{"formula": "SiC2", "sg": "P-3m1", "case": "+1% biaxial strain in the (0001) plane", "xc": "PBEsol0", "computed smallest direct gap [eV]": 3.861}